1. uncovered Al(111) surface, reaction AlHMe2 → AlMe2* + H* (dissociative adsorption), cell cross-section 1.10 nm² parallel to the surface: transition-state theory on rev-vdW-DF2//r²SCAN+rVV10 (remark: r2SCAN+rVV10 missed its lab check on barriers) log10[k(100 °C)/s⁻¹], starting from the adsorbed state 6.0, log10[k(200 °C)/s⁻¹], starting from the adsorbed state 7.7, log10[k(300 °C)/s⁻¹], starting from the adsorbed state 8.8, log10[k(400 °C)/s⁻¹], starting from the adsorbed state 9.6
2. P63mc phase of GaN incorporating 1.2×10²¹ Ti atoms per cm³ in place of 2.78% of its Ga atoms, neutral dopant superlattice, lattice fixed at the undoped r2SCAN value, C_s site, without SOC: LAK on r²SCAN geometries (remark: not checked against measurements; another form is close in energy, and other methods may prefer it; dopant states pin the Fermi level, so the carrier count is an estimate) mean energy of the third-lowest majority-spin Ti d conduction-band level relative to the VBM 4.72 eV, bottom of the third-lowest majority-spin Ti d level in the conduction band (above the valence band edge) 4.21 eV, top of the third-lowest majority-spin Ti d level in the conduction band (above the valence band edge) 5.20 eV, third-lowest majority-spin Ti-d level occupancy in the conduction band 0.0 %, share on Ti of the third-lowest majority-spin Ti d level in the conduction band 52 %
3. amorphous In-Ga-Zn oxide (In:Ga:Zn = 2:1:3), defect-free, quenched sample 4: r²SCAN ΔSCF (remark: such values missed their lab check; a learned potential made the glass) offset of the average oxygen 1s minus indium 3d binding-energy difference from the crystalline In₂O₃ value -0.07 eV, change in the mean core-level separation E_b(O 1s) − E_b(Ga 2p) compared with the β-Ga₂O₃ crystal -0.56 eV, offset of the average oxygen 1s minus zinc 2p binding-energy difference from the crystalline ZnO value -0.51 eV
4. surface step SiH₂I₂* → SiH₂I* + I* on the Ni termination of δ-Ni₂Si(100) (cell axes b < a < c) covered beforehand with 2.9 CH₂CHCH₂ per nm², 1.05 nm² of surface per periodic cell: rev-vdW-DF2 (remark: this method missed its lab check on clean surfaces' barriers; the layer rearranges into a higher form than its reference, and a lower one may exist; it may split as it lands; the barrier may be too high, as the path starts above the reactants' lowest state; the saddle has no imaginary mode on a rigid slab; the barrier may be too low, as DFT didn't follow the whole path) forward activation barrier from the adsorbed reactant 0.88 eV
5. zinc-blende aluminum phosphide, interstitial Cu, in the q = +1 charge state: r²SCAN + T-matrix (remark: not checked against measurements; the defect's scattering is probably a little low; a charged defect's resonance can depend on the cell's size) lowest resonant phonon-scattering frequency, sharp or broad, from the scattering phase shifts 2.4 THz
6. Sn on Ta's site in amorphous Ni50Ta50, mean over sites: PBEsol on r²SCAN geometries (remark: the same calculation in r2SCAN missed its lab check; a learned potential made the glass; only 2 sites gave a value; sites were chosen for an easy hop of the host's atom) relative activation energy for vacancy hopping vs Ta (barrier difference less binding) -0.51 eV
7. amorphous multicomponent oxide with In, Ga and Zn cations in a mole ratio of 3:1:1, Zn atom (bonded to 4 O; 3.74 Å from the defect) at an O vacancy (charge +2; the missing O was bonded to 1 In and 2 Ga; nearest metals Ga at 2.1 Å, Ga at 2.2 Å, In at 2.8 Å, In at 3.4 Å and In at 3.5 Å): LAK on r²SCAN geometries (remark: such values missed their lab check; a learned potential made the glass) nuclear quadrupole coupling constant C_Q of ⁶⁷Zn -23.6 MHz
8. Rh(Me-amd)(CO)₂(g) + N₂H₄(g) → Rh(NH₂NH)(CO)₂(g) + HMe-amd(g), HMe-amd: N,N'-dimethylacetamidine, Me-amd: N,N'-dimethylacetamidinate: ωB97M-V//ωB97X-D3(BJ) Eckart tunnelling correction κ for the highest-energy TS at 100 °C 1, Eckart tunnelling correction κ for the highest-energy TS at 200 °C 1, Eckart tunnelling correction κ for the highest-energy TS at 300 °C 1, Eckart tunnelling correction κ for the highest-energy TS at 400 °C 1
9. the transition state of the gas-phase addition MoO2(acac)2 + CH3OH → MoO(CH3O)(acac)2(OH), singlet path; acac: acetylacetonate: ωB97X-D3(BJ) absolute value of the imaginary frequency 1320 cm⁻¹, sum of Hirshfeld atomic charges Σq over the fragment from reactant 1 0.04 e
10. Ru(0001), with a quarter layer of O in hcp hollows (2×2), intact adsorbed SF4, coverage 0.99 per nm²: r²SCAN on r²SCAN+rVV10 geometries (remark: at best metastable, as a reacted form is lower; a bond of the surface opens) surface work function in the presence of the adsorbate 5.88 eV
11. bare Cu(111), F atom (in F5Mo; bonded to Mo, and to Cu of the surface; F-Mo 2.04 Å, F-surface Cu 2.09 Å; one of 2 alike) of the adsorbed product of the step MoF6 → MoF5* + F*, coverage 1.14 per nm²: r²SCAN ΔSCF on r²SCAN+rVV10 geometries (remark: not checked against measurements; may be in another magnetic state; the product may have lower forms) BE(F 1s) + Φ(adsorbate-free surface) − BE(F 1s, F bonded to Mo in MoF₆ gas) -5.58 eV, F 1s BE shift, initial-state part (adsorbate-free surface WF added, reference: F bonded to Mo in gas-phase MoF₆) -1.92 eV, F 1s BE shift due to final-state effects, referenced to F bound to Mo in MoF₆ vapor (WF of the adsorbate-free surface added to the BE) -3.66 eV
12. bare InAs(110) surface, recoil ejection of As from the surface, T = 0 K, cell area A = 1.57 nm², E_recoil = 6.863 eV, outward and ⊥ surface, outermost As bound to 3 substrate In atoms, single trajectory: r²SCAN molecular dynamics rise in potential energy 142.08 fs into the simulation 5.04 eV, rise in potential energy 178.83 fs into the simulation 5.36 eV
13. amorphous In-Ga-Zn oxide (In:Ga:Zn = 1:2:1), In atom (bonded to 6 O; to 5 O without the defect; 3.80 Å from the defect) at interstitial H (charge -1; as a hydroxyl; nearest metals Zn at 2.3 Å, Zn at 2.4 Å, Zn at 2.6 Å, Ga at 2.8 Å and Ga at 3.5 Å): HSE06 on r²SCAN geometries (remark: such values missed their lab check, which had only other elements; a learned potential made the glass; metals trap two of the electrons, and in HSE06 such forms are almost never as stable as charge +1; includes a lasting rearrangement of the glass; the sign means little, as η is near 1) nuclear quadrupole interaction constant C_Q(¹¹⁵In) 197 MHz
14. Sn(NMe2)4 adsorbed on fluorinated rutile TiO2(110), with 5.2 terminal F and 5.2 bridging F per nm², molecular adsorbate, areal density 0.87 nm⁻²: r²SCAN+rVV10 (remark: the gap nearly closes, so it's sensitive to the cell and method; the surface is metastable, as it has a lower form) shortest bond from adsorbate Sn to surface F 2.10 Å, largest Sn-N bond length change, adsorbed minus free molecule 0.139 Å, largest C-H bond length change, adsorbed minus free molecule -0.014 Å, largest C-N bond length change, adsorbed minus free molecule -0.013 Å
15. H:Si(100)-2×1 with both atoms of every dimer singly terminated, reaction Si-H* + SiH2(NMe2)2 → Si-SiH2(NMe2)* + HNMe2 (ligand exchange on a hydrogen-ended surface), calculated in a cell of 1.18 square nanometers: HSE06-D3(BJ)//r²SCAN+rVV10 with a CCSD(T) cluster correction (remark: not checked against measurements; a higher saddle may lie on the way) E(TS) − E(adsorbed reactants) 1.11 eV, transition state energy E_TS referenced to the non-interacting reactants 0.49 eV, barrier for the reverse step from an intermediate 0.38 eV
16. SiH3SiH2SiH2 adsorbed on Si-terminated tetragonal MoSi2(112) precovered with 2.4 (CH3)3CN per nm², 1.65 nm² cell: r²SCAN+rVV10//rev-vdW-DF2 (remark: the same calculation in rev-vdW-DF2 missed its lab check on clean surfaces) formation energy with SiH₄(g) and H₂(g) as reference states -0.46 eV
17. solid C24H54Ge3O3 (SMILES C[C](C)(C)[Ge]1([C](C)(C)C)[O][Ge]([C](C)(C)C)([C](C)(C)C)[O][Ge]([C](C)(C)C)([C](C)(C)C)[O]1), hypothetical molecular crystal, R-3c, primitive cell containing 2 f.u., structure prototype: the Si analog: rev-vdW-DF2 Ge-O bond length (avg.) 1.809 Å, Ge-C bond length (avg.) 2.011 Å, intermolecular d_min(C···H) 2.71 Å, minimum intermolecular H–H distance 2.45 Å, minimum intermolecular C–C distance 3.70 Å
18. substitutional F at the O site in low-density amorphous InGaZnO₄ (ρ = 5.24 g/cm³), parent site O, CN = 3: Ga (1.87 Å), In (2.11 Å), In (2.15 Å): HSE (remark: a learned potential made the glass; not checked against measurements; one site in one model; one of its charges may have a lower form; it settled at another place or with other bonds; in a larger cell the conduction band may take its electrons) trap depth E_c − E_t (1+/1-) -0.73 eV
19. reaction Co(Me-amd)2* → Co(CH3NC(CH2)NCH3)(Me-amd)* + H* on Si-terminated CoSi2(111) precovered with 5.4 CH3 per nm², 1.49 nm² cell, Me-amd: N,N'-dimethylacetamidinate: optB88-vdW//rev-vdW-DF2 (remark: the same calculation in rev-vdW-DF2 missed its lab check on clean surfaces' barriers; the surface itself rearranges; an adsorbed state may be short-lived) forward activation barrier from the adsorbed reactant 1.33 eV
20. zinc telluride in F-43m, No. 216, Cu atom occupying a Zn lattice site, spin magnetic moments of 1 and 0 μB in charge states 0 and -1, respectively: DD-r²SCAN (remark: such values missed their lab check) vertical emission energy for radiative electron capture at charge state 0 2.05 eV, vertical photoionisation energy for electron release from charge state -1 2.23 eV, vertical transition energy for radiative hole capture, initial charge state -1 0.26 eV, vertical absorption energy for exciting a valence band electron to the defect at charge 0 0.44 eV
21. gas-phase silylation reaction HfI₄ + SiH₂Cl₂ → Hf(SiHCl₂)I₃ + HI: transition-state theory with Eckart tunneling on PBE0-D3(BJ)//ωB97X-D3(BJ) (remark: not checked against measurements) log10 rate constant (cm3 molecule-1 s-1, 100 °C, high-P limit) -36.9, log10 rate constant (cm3 molecule-1 s-1, 200 °C, high-P limit) -32.1, log10 rate constant (cm3 molecule-1 s-1, 300 °C, high-P limit) -29.0, log10 rate constant (cm3 molecule-1 s-1, 400 °C, high-P limit) -26.7
22. HfO2 on Si(001), Si atom (bonded to 3 Si at 2.33 to 2.47 Å; 3.8 Å from the defect's centre; 4.3 Å into the Si from the interface) at a Si vacancy (charge 0; 4.6 Å into the Si from the interface) in a stack: PBEsol ΔSCF on HSE06 geometries (remark: atoms' shifts narrowly missed their lab check; one small model of the interface; atoms move off their sites; the defect has rebonded away from its first site; the frozen core made Si's shifts 12% too large in test molecules) XPS binding-energy shift of Si 2p from the same atom's defect-free value 0.37 eV, initial-state term of ΔE_B(Si 2p) relative to the same atom in the defect-free model 0.61 eV, screening part of the defect-induced Si 2p core-level shift (same atom, with vs. without the defect) -0.24 eV
23. single O vacancy in the near-interface region of an amorphous Al₂O₃/(-201)-oriented β-Ga₂O₃ structure, 3.1 Å into the amorphous Al2O3 from interface 1, total charge +2, reaction: H in the O vacancy + H on a nearby anion → the vacancy + H2: r²SCAN (remark: one path at one site in one model; not checked against measurements) E_a,fwd 0.13 eV, reverse energy barrier 0.27 eV, reaction energy, ΔE -0.14 eV
24. inverse spinel zinc orthostannate in P4₁22, No. 91, Sr atom occupying a Sn lattice site: DD-RSH-CAM (remark: this charge state isn't settled) Sr dopant offset from the lattice site at q = 0 0.14 Å
25. sapphire (alumina), Y-F pair (Y(Al)–F(O)), charge 0, spin 1/2, about C1 symmetry, nucleus: Al with 6 O at 1.85 to 1.98 Å, 5.41 Å from the atom with the most spin: HSE (remark: this charge is never the stable one; the isotropic part lacks core polarization) isotropic ²⁷Al HFCC 22.9 MHz, ²⁷Al anisotropic hyperfine constant b (A∥ = a + 2b) 1.17 MHz
26. clean TiN(100), ordered monolayer of the carboxylic acid C8H8O2 (R-COOH → RCOO* + ½ H2, R = benzyl), packing density 3.2 molecules/nm², 2 per supercell: optB88-vdW on rev-vdW-DF2 geometries (remark: not checked against measurements) per-molecule reaction energy ΔE_r (from the uncoated surface and gaseous reactant, ΔE_r < 0 favorable) -3.00 eV
27. monoclinic ZrO2 in P21/c, Cl on O's site next to a vacancy of O, charge 0, spin 1/2, on the O site with 3 Zr at a mean 2.09 Å and the O site with 3 Zr at a mean 2.09 Å, about C1 symmetry, nucleus: Cl with 4 Zr at 2.42 to 3.11 Å and 2 O at 2.69 to 2.71 Å, part of the defect, 2.42 Å from the atom with the most spin: r²SCAN on HSE06 geometries ³⁵Cl quadrupole coupling constant 10.9 MHz, net spin within the atom's Voronoi cell 0.034 electrons
28. bare, distorted (100) surface of cubic TaN, C atom (bonded to 3 H and N; one of 4 alike) of intact adsorbed Hf(NEtMe)4, adsorbed at a surface density of 0.65 × 10¹⁴ per cm²: PBEsol ΔSCF on r²SCAN+rVV10 geometries (remark: its lab check passed, but had no case like this; the thin slab distorts; the surface is metastable, as it has a lower form; the slab is probably too thin, so it may be 0.4 eV off; the hole is probably overscreened in this small cell) C 1s core-level binding energy relative to E_F (calibrated against one experimental peak) 286.05 eV
29. ruthenium monosilicide in Pm-3m, No. 221, Ni diffusing interstitially: optB86b-vdW on r²SCAN geometries (remark: not checked against measurements) migration energy for three-dimensional diffusion 0.39 eV, transition-state solution energy of Ni, highest saddle, vs. elemental bulk Ni 5.62 eV
30. hydroxylated bixbyite In2O3(111), with 3.4 bridging OH per nm², Cl atom (bonded to In of the surface; accepting an H bond from O) of reacted HCl (split into Cl (on In) and H (on O)), coverage 0.56 per nm²: HSE06 ΔSCF on r²SCAN+rVV10 geometries (remark: its lab check passed, but had no case like this; other products may be lower) Cl 2p3/2 core-level binding energy (CLBE, from the surface's pre-adsorption vacuum level, aligned to one measured peak) 202.83 eV
31. diamond-cubic germanium, O-S pair (Oᵢ–S(Ge)), ground-state configuration in each charge state: HSE Ω_rel at q = 0 15.3 Å^3, (dE_f/dε_∥)_min over orientations, (001) biaxial strain, tension positive, q = 0 -98 meV/%, biaxial strain coefficient of the defect formation energy ((001) plane, tensile positive), highest value over all orientations, charge state 0 -81 meV/%, dE_f/dε for uniaxial stress ∥ [110] (ε > 0 in tension, q = 0, min. over orientations) -137 meV/%, highest slope of formation energy vs. tensile strain among defect orientations, uniaxial stress along [110], charge 0 41 meV/%
32. free-standing (-111) slab of monoclinic (P21/c) Hf₀.₅Zr₀.₅O₂ with 6 cation layers, Hf and Zr in alternate planes, bare, doped with 1 Ce for Hf per 44 Å² cell, dopants in the outermost cation layer: one-shot HSE06 on r²SCAN+rVV10 orbitals and geometries (remark: not checked against measurements; the k-mesh can miss a band edge) IP (surface near the dopants) 7.15 eV, VBM depth below the far-side vacuum level 7.59 eV, electron affinity of the surface near the dopants 2.30 eV, electron affinity E_ea of the film face away from the dopants 2.74 eV, theoretical band gap (counting any surface states) 4.85 eV